transition-state theory on r²SCAN+rVV10 predicts that the reaction O-GeMe3* + H → O-GeMe2* + CH4 (ligand's removal by a hydrogen atom; following O-H* + GeMe4 → O-GeMe3* + CH4; the grafted Ge is bonded to one O of the surface) on α-cristobalite SiO2(101) slab with 4.9 single Si–OH groups per square nanometer of surface (1.63 nm² supercell) (remark: not checked against measurements) has a log10 reaction rate (s⁻¹ per free site, from the gas, 1 Torr, 100 °C) of -2.6, a log10 reaction rate (s⁻¹ per free site, from the gas, 1 Torr, 200 °C) of -1.0, a log10 reaction rate (s⁻¹ per free site, from the gas, 1 Torr, 300 °C) of 0.0 and a log10 reaction rate (s⁻¹ per free site, from the gas, 1 Torr, 400 °C) of 0.8.
PBEsol on r²SCAN+rVV10 geometries predicts that a free-standing (001) film of 6 cation layers cut from polar orthorhombic (Pca21) ZrO2 (polar axis c, 1×2 cell, with 2 × (OH⁻ added on the positive face and H⁺ added on the negative face), doped with 2 Dy for Zr and 1 O vacancy per 53 Å² cell, dopants in the outermost cation layer at the polarization's negative face) (remark: the same calculation in r2SCAN+rVV10 missed its lab check; the doped film is only metastable with the dopants in the middle; includes a rearrangement of a face with the dopants in the middle) has an E_seg(Dy) vs. slab center, negative means segregation is favored of -0.218 eV per Dy.
r²SCAN molecular dynamics predicts that one impact of a neutral 35 eV Ar atom on adsorbate-free Si0.5Ge0.5(100) with p(2×2) dimer buckling (incident normally, aimed 0.1 Å from the middle of the widest space between the top atoms, path passing Ge 2.9 Å below the top at 0.51 Å and Ge 4.3 Å below the top at 1.52 Å, slab at 0 K) (remark: one trajectory, not a mean) has a largest depth attained by Ar along the inward normal from the uppermost host atom (negative above it) of 1.89 Å, a projectile–Ge distance of closest approach of 1.51 Å, a projectile–Si distance of closest approach of 1.99 Å, a maximum Si recoil energy in the slab of 5.22 eV and a maximum Ge recoil energy in the slab of 14.27 eV.
transition-state theory on RPBE with PBEsol's prefactor predicts that a single Ti adatom on Pt(111) under 3% of biaxial tension (remark: not checked against measurements) has a jump rate per path along the easiest diffusion direction at 25 °C of 4.6e+06 s⁻¹, a jump rate per path along the easiest diffusion direction at 100 °C of 7.4e+07 s⁻¹, a jump rate per path along the easiest diffusion direction at 250 °C of 1.7e+09 s⁻¹ and a jump rate per path along the easiest diffusion direction at 400 °C of 1e+10 s⁻¹.
r²SCAN on HSE06 geometries predicts that an Ir_Zn center in wurtzite zinc monoxide (charge +1, spin 1, about Cs symmetry, nucleus: O with 4 Zn at 1.96 to 1.97 Å, 5.11 Å from the atom with the most spin, mean of 2 alike) (remark: in a test radical the isotropic part was over 25% off the all-electron value) has an isotropic part of the ¹⁷O hyperfine tensor of -4.09 MHz and an anisotropic ¹⁷O hyperfine coupling constant b (A∥ = a + 2b) of -0.57 MHz.
HSE06 (relaxed in HSE06) gives substitutional F on the O site in amorphous Ga-Zn-O (Ga:Zn = 1:2) (at an O site with original Zn–O bond lengths of 1.96, 1.97, 1.99 and 2.00 Å) (remark: a learned potential made the glass; not checked against measurements; one site in one model) a Fermi level, counted upwards from the conduction band minimum, at which the ion takes two electrons and parts into a neutral O vacancy and a distant ion (charge +1) of 0.24 eV.
rev-vdW-DF2 predicts that the reaction Si2H6* → 2 SiH3* on Si-terminated tetragonal MoSi2(112) precovered with 1.8 C6H6 per nm² (surface cell area 1.65 nm²) (remark: this method missed its lab check on clean surfaces' barriers; the clean surface's cell may differ in width) has a difference in gas-referenced transition-state energy between the covered and clean surfaces (covered − clean) of 0.29 eV.
DFT (r2SCAN) predicts that an O atom (of a hydroxyl; neighbours In at 2.14 Å (which has 6 O), In at 2.25 Å (6 O), In at 2.30 Å (6 O); H at 0.989 Å; 0.99 Å from the defect) at interstitial H (charge +1; as a hydroxyl; nearest metals In at 2.4 Å, In at 2.6 Å, In at 2.7 Å, In at 2.8 Å and In at 3.1 Å) in amorphous In-Ga-Zn oxide (In:Ga:Zn = 10:1:1) (remark: such values missed their lab check; a learned potential made the glass; the sign means little, as η is near 1) has a ¹⁷O quadrupolar coupling constant C_Q of 4.97 MHz and a quadrupolar asymmetry of 0.98.
HSE06 ΔSCF gives a Hf atom (bonded to 5 O at 1.89 to 2.37 Å; 1.7 Å from the defect's centre; 0.5 Å into the amorphous HfO2 from the interface) at an O vacancy (charge 0; 0.5 Å into the amorphous HfO2 from the interface) in a stack of amorphous HfO2 on amorphous Al2O3 (remark: atoms' shifts narrowly missed their lab check; one small model of the interface; the frozen core made Hf's shifts 21% too large in test molecules) a core-level shift (CLS) of Hf 4f from its mean binding energy inside the pristine (defect-free) amorphous HfO2 of -0.42 eV.
PBEsol on HSE06 geometries gives the Mg_B–H_i complex in cubic BN (boron nitride) (space group No. 216) (charge -1, spin 1/2, about C3v symmetry, nucleus: N with 4 B at 1.54 to 1.61 Å, 1.83 Å from the atom with the most spin, mean of 3 alike) (remark: this charge is never the stable one) a ¹⁴N isotropic hyperfine coupling constant of 21.7 MHz, a ¹⁴N anisotropic hyperfine constant b (A∥ = a + 2b) of 2.78 MHz, a ¹⁴N nuclear quadrupole coupling constant of 0.23 MHz and a net spin within the atom's Voronoi cell of 0.050 electrons.
LC-ωPBE-D3(BJ)/SMD//B3LYP-D4 with no outer waters predicts that the aqueous conversion of [Bi(C6H6O7)(H2O)5]⁺ (distorted dodecahedral, singlet, ligand bound by 1 alcohol OH and 2 carboxyl O, protonated at carboxyl O and coordinated alcohol O) to [Bi(C6H6O7)(H2O)3]⁺ (pentagonal pyramidal, singlet, ligand bound by 1 alcohol OH and 2 carboxyl O, protonated at carboxyl O and coordinated alcohol O) (balanced by liquid water; ligand, in any protonation state: citrate) (remark: not checked against measurements) has a standard Gibbs energy difference (products − reactants) at 25 °C of -7.8 kJ/mol.
RPBE//rev-vdW-DF2 gives the reaction Sc(N(CH3)2)3* → Sc(CH3NCH2)(N(CH3)2)2* + H* on Al/Sc-terminated Al3Sc(111) precovered with 6.9 CH3 per nm² (2.03 nm² cell) (remark: the reactant is unbound in this method, so this means little) an E_TS − E_IS, with the adsorbed reactant as initial state of 1.56 eV.
PBEsol on HSE06 geometries predicts that the Mg_Hf–N_O complex in orthorhombic HfO2 (hafnium dioxide) (space group No. 29) (charge +2, spin 1/2, on the O site with 3 Hf at a mean 2.10 Å, about C1 symmetry, nucleus: O with 1 N at 1.36 Å, 2 Hf at 2.24 to 2.39 Å and 1 Mg at 2.36 Å, 1.36 Å from the atom with the most spin) (remark: the electron may be partly the host's own) has an isotropic part of the ¹⁷O hyperfine tensor of -10.7 MHz, an anisotropic ¹⁷O hyperfine coupling constant b (A∥ = a + 2b) of -24.4 MHz, a ¹⁷O quadrupole coupling constant of -11.8 MHz and a net spin within the atom's Voronoi cell of 0.141 electrons.
DFT-PBEsol gives site-exchange disorder in cubic Ni3Al (trinickel aluminide) (space group No. 221) (long-range order parameter S = 0.74 (S = 1 fully ordered, S = 0 fully random), ferromagnetic starting moments) a D_calc of 7.70 g/cm^3 and a ΔV/V_0 vs. the defect-free crystal with equal site count (uncertainty ≥ 0.5 percentage points) of 0.8 %.
PBE0-D3(BJ)//ωB97X-D3(BJ) gives the protonolysis reaction GeH3F(g) + HF(g) → GeH2F2(g) + H2(g) (remark: the same calculation in ωB97M-V missed its lab check on activation energies) a Δ‡H at 298 K (singlet PES, referenced to separated reactants) of 118.1 kJ/mol.
DFT (r2SCAN) gives the N_Ge–O_i complex in diamond-cubic germanium (space group No. 227) (at the measured lattice, charge -1, C1 symmetry, local vibrational mode: the 2nd highest of 4) a fraction of the mode's kinetic energy localized on the defect's N atom of 0.90, a mode KE fraction on one Ge (1.76 Å from defect O) of 0.04, a mode KE fraction on one Ge (1.91 Å from defect N) of 0.04, a fraction of the mode's kinetic energy localized on the defect's O atom of 0.03 and an angle of the mode eigenvector to a ⟨110⟩ axis at the defect's nitrogen atom of 7 °.
ωB97M-V//ωB97X-D3(BJ) predicts that the product complex of the gas-phase reaction Hf(CH3)2Cp2 + Si(NH2)4 → Hf(CH3)2(NH2)Cp + Si(NH2)3(cyclo[CHCHCHCHCH]) (singlet; second reactant: a molecular model of an amino group; surface modeled: silicon nitride) (remark: not checked against measurements) has a ΔH_298 with respect to the isolated reactants of 95.7 kJ/mol.
HSE06 on r²SCAN geometries predicts that an In atom (bonded to 4 O; 3.56 Å from the defect) at an O vacancy holding one H (charge +1; as H on metal; the missing O was bonded to 4 In; nearest metals In at 1.9 Å, In at 2.4 Å, In at 2.4 Å, In at 2.8 Å and Zn at 3.5 Å) in amorphous In-Zn oxide (In:Zn = 2:1) (remark: such values missed their lab check, which had only other elements; a learned potential made the glass) has a ¹¹⁵In quadrupolar coupling constant C_Q of 387 MHz.
transition-state theory with Eckart tunneling on PBE0-D3(BJ)//ωB97X-D3(BJ) gives the protonolysis reaction MoBr4(g) + HCl(g) → MoBr3Cl(g) + HBr(g) (remark: the same calculation in ωB97M-V missed its lab check on rates; part of the path wasn't followed, so the barrier may be higher) a log₁₀ of the rate coefficient in cm³ molecule⁻¹ s⁻¹ at 100 °C in the high-pressure limit of -20.7, a log₁₀ of the rate coefficient in cm³ molecule⁻¹ s⁻¹ at 200 °C in the high-pressure limit of -18.9, a log₁₀ of the rate coefficient in cm³ molecule⁻¹ s⁻¹ at 300 °C in the high-pressure limit of -17.6 and a log₁₀ of the rate coefficient in cm³ molecule⁻¹ s⁻¹ at 400 °C in the high-pressure limit of -16.7.
r²SCAN ΔSCF on r²SCAN+rVV10 geometries gives a C atom (in C12H33N4Zr; bonded to 3 H and C; C-C 1.51 Å) of reacted Zr(NEtMe)4 (turned into C12H33N4Zr (with H from the slab, on O)) on (0001) surface of β-Si3N4 with OH and NH coverages of 6.0 and 6.0 nm⁻² (0.67 nm⁻² coverage) (remark: not checked against measurements; the surface is metastable, as it has a lower form; other products may be lower) a shift in C 1s core-electron binding energy from that of C bonded to 3 H and C in gas-phase Zr(NEtMe)4 of 0.58 eV, an initial-state part of the C 1s shift (relative to C bonded to 3 H and C in gaseous Zr(NEtMe)4) of 1.22 eV and a final-state (screening) part of the C 1s shift (relative to C bonded to 3 H and C in gaseous Zr(NEtMe)4) of -0.64 eV.
LAK on r²SCAN geometries gives an O atom (bonded to 3 Ga; 3.88 Å from the defect) at interstitial H (charge -1; as H on metal; nearest metals Zn at 1.8 Å, In at 2.0 Å, Zn at 2.6 Å, Ga at 2.8 Å and Ga at 2.9 Å) in amorphous In-Ga-Zn-O (In:Ga:Zn = 1:3:2) (remark: such values missed their lab check; a learned potential made the glass; usually not the lowest form at this charge) a ¹⁷O quadrupolar coupling constant C_Q of 4.67 MHz.
HSE06 ΔSCF on r²SCAN geometries gives a Mo_Ga center in zincblende gallium monoarsenide (space group No. 216) (charge -1, atom: Ga with 4 As at 2.45 to 2.46 Å, 4.0 Å from the defect) (remark: such values missed their lab check, which had only other elements; one k-point can split like atoms by about 0.3 eV) a Ga 2p core-level binding energy shift from the defect-free crystal of -0.39 eV.
r²SCAN+rVV10 predicts that the reaction Cl(g) → Cl(surface) on initially bare Si-Co-Si-trilayer-terminated CoSi2(111) after adsorption of 16.4 Cl per nm² (1.10 nm² surface cell) (remark: not checked against measurements; a rebuilt layer, which a real surface needn't reach; r2SCAN+rVV10's magnetism here may be an artefact) has an average ΔE of reaction over the coverage range from zero to the present coverage of -2.98 eV.
binary-encounter-Bethe (BEB) theory on Hartree-Fock orbitals with an ωB97M-V threshold gives gaseous InMe(SH) (name: methyl(sulfanyl)indium) (remark: this method missed its lab check) a peak electron-impact TICS of 11.5 Å².
r²SCAN+rVV10 gives the band of the bend of CH bonded to two C and Ru (the 6th highest in wavenumber of 7 such; 3 modes per cell) at the reacting site after the step C5H5* → C5H4* + H* (earlier: Cp is adsorbed alone) on bare Ru(0001) (1.0 nm² cell) (remark: the product may have lower forms) a band composition (share of the assigned motion) of 74 %.
DFT-PBEsol gives the band of the Si-O stretch of OH bonded to Si (2 modes per cell) at the reacting site before the step O-H* + O-MoO2Cl* → (O)2MoO2* + HCl (earlier: MoO2Cl2 binds at O-H and loses Cl as HCl) on Si(100)-(2×1) surface made up of H–Si–Si–OH dimers with all OH groups on one side of the row (cell area 1.2 nm²) (remark: not checked against measurements; another conformer than in r2SCAN+rVV10) an integrated IR absorption intensity per cell, polarised along the surface normal of 40 km/mol.
binary-encounter-Bethe (BEB) theory on G0W0 levels//ωB97X-D3(BJ) predicts that gaseous SiH3(OMe) (name: methoxysilane) (remark: not checked against measurements) has an electron energy at the peak of the ionisation cross section of 74 eV.
RPBE on r²SCAN geometries predicts that Sc solute in hexagonal VN (vanadium(III) nitride) (space group No. 187) (chemical-potential range limited by precipitation of the pure elements or by vacancies forming spontaneously, without other compounds as competing phases) (remark: the same calculation in r2SCAN missed its lab check; this route is in doubt) has an equilibrium E_a for V-vacancy-assisted diffusion from the ground-state site, V-rich of 5.83 eV and an activation energy for V-vacancy-mediated diffusion at equilibrium under N-rich conditions, referenced to the most stable site of 3.88 eV.
rev-vdW-DF2 predicts that the F-transfer step from adsorbed BH2F to the Ir(100) surface, BH2F* → BH2* + F* (remark: this method missed its lab check; the path may rise further; only an estimate, as no saddle converged; a reactant or product has no intact minimum; further bonds break past the saddle) has an E_a,app (from the gas-phase reactant) of -0.11 eV.
rev-vdW-DF2 gives SiH2I2(ads) → SiHI2(ads) + H(ads) on Ti5Si3(0001) with mixed Si/Ti termination (remark: this method missed its lab check; the program warned about an electronic state; the barrier may be too low, as DFT didn't follow the whole path; it probably has a faster way to split) an E_a,app (from the gas-phase reactant) of -2.73 eV.
DFT (r2SCAN) gives polar orthorhombic HfO2 (space group 29) with cation-site Gd at 12.5% and compensating O vacancies on 3.12% of the O sublattice ((111) film, ε_xx = ε_yy = +2%, single SQS cell (Hf28Gd4O62), lowest unconstrained switching pathway found, 32 f.u. switched) (remark: not checked against measurements) a polarization switching barrier of 35.4 meV per formula unit.
ωB97M-V/SMD//B3LYP-D4 gives Si–O bond breaking in SiF3-OHf(OH)3 (a cluster representing hafnium silicate) via H3O⁺-assisted hydrolysis in water (associative pathway, 3 additional explicit waters, etchant concentration 1 mol/L) (remark: this method missed its lab check; the metal has fewer neighbors than in many solids, so may react far more easily than its film; the metal may hold too few waters; forms with a further bridge, which can be much lower, were left out) a ΔG‡(25 °C, largest rise from reactants or any earlier minimum) of 45.5 kJ/mol and a lg(k/s⁻¹) per bond from Eyring theory at 25 °C and c(etchant) = 1 mol/L of 4.8.